Computed values

trigonal Al<sub>2</sub>C [#164]; HSE06+D3(BJ) (remark: without LO-TO splitting); highest zone-center phonon 645 cm-1